1. SrNi2Sb2 in I4/mmm: r2SCAN+rVV10 net magnetization 0.0 Bohr magnetons per atom